Computed values

Formula, Space group, Theory, Average volume per atom [Å3/atom]
cesium zirconate (Cs₂ZrO₃), "Cmcm, no. 63", PBE0, 21.8